a bilayer of GaSe-type Ga2SSe (S-Ga-Ga-Se from the bottom) on GaS in AbbA AbbA stacking, sites lettered from the bottom, anions in capitals, strained to a common lattice by HSE06-D3(BJ) on r2SCAN+rVV10 geometries (remark: not checked against measurements) -> electrostatic potential jump from the vacuum below to the vacuum above 211.5 mV
180°-twisted heterobilayer of CdCl2 atop SnSe2 with the stacking sequence AbC AcB, atomic planes listed from the bottom, A/B/C for anions, layers strained to share one in-plane unit cell by HSE06-D3(BJ) on r2SCAN+rVV10 geometries (remark: not checked against measurements) -> electrostatic potential jump from the vacuum below to the vacuum above 60.1 mV
ZrSSe (S-Zr-Se from the top) on ZrS2 halfway between AbC AbC and AbC BcA stacking, atomic planes listed from the bottom, A/B/C for anions, layers strained to share one in-plane unit cell by optB86b-vdW (remark: not checked against measurements) -> electrostatic potential jump from the vacuum below to the vacuum above 43.0 mV
3-layer stack of α-In2Se3-type In2S3 (fourfold side down) in AbBcA BaAcB AbBcA stacking, stacking listed bottom to top, anions in uppercase by optB86b-vdW (remark: not checked against measurements; rough, as the gap is nearly or fully closed) -> electrostatic potential jump from the vacuum below to the vacuum above -2823.3 mV, out-of-plane polarization P_2D (positive upward) -24.998 pC/m
parallel bilayer of H-WTe2 on GaS in AbbA CaC stacking, atomic planes listed from the bottom, A/B/C for anions, layers strained to share one in-plane unit cell by HSE06-D3(BJ) on r2SCAN+rVV10 geometries (remark: not checked against measurements) -> electrostatic potential jump from the vacuum below to the vacuum above 3.7 mV
bilayer of GaSe-type Ga2SSe (S-Ga-Ga-Se from the bottom) in AbbA AbbA stacking, stacking listed bottom to top, anions in uppercase by HSE06-D3(BJ) on r2SCAN+rVV10 geometries (remark: not checked against measurements) -> electrostatic potential jump from the vacuum below to the vacuum above 446.8 mV
bilayer of GaSe-type Ga2SeTe (Se-Ga-Ga-Te from the bottom) on SnSe2 in AbC BaaB stacking, atomic planes listed from the bottom, A/B/C for anions, layers strained to share one in-plane unit cell by rev-vdW-DF2 (remark: not checked against measurements; rough, as the gap is nearly or fully closed) -> electrostatic potential jump from the vacuum below to the vacuum above 506.0 mV, interlayer shear mode (SM) frequency for rigid layers 14.9 cm-1, layer-breathing mode (LBM) frequency for rigid layers 24.5 cm-1
antiparallel bilayer of H-WTe2 on PtS2 in AbC CbC stacking, atomic planes listed from the bottom, A/B/C for anions, layers strained to share one in-plane unit cell by rev-vdW-DF2 (remark: not checked against measurements) -> electrostatic potential jump from the vacuum below to the vacuum above 191.5 mV